Simulation summary

compound  symmetry  theory  calculated electronic band gap [eV]
CsTl4Sb2  R-3m  r2SCAN+rVV10  0.00